Calculated properties

SrRhNiGa2(100) surface (#119), film 4.1 angstroms in thickness / HSE06 / computed band gap: 0.00 eV
RbTlAu2I4(010) surface (#23), film 8.5 angstroms in thickness / PBEsol / computed band gap: 2.36 eV
WCo2Pt (#119) / LDA / computed band gap: 0.00 eV
HfGeSe(100) surface (#129), film 7.4 angstroms in thickness / r2SCAN+D3(BJ)-ATM (remark: doubtful: the gap is so narrow that the bands may be crossed or inverted) / computed band gap: 0.13 eV
Cd2SiGePAs3 (#1) / vdW-DF-C09 / computed band gap: 0.36 eV
TiP2S6 (#146), two-dimensional crystal, 2L / rVV10 / computed band gap: 1.29 eV
Ta2NbC3 (Cmcm), (001) surface, 8.9 Å film / LDA / computed band gap: 0.00 eV
Pd8Au(100) surface (#139), film 12.4 angstroms in thickness / HSE06 / computed band gap: 0.00 eV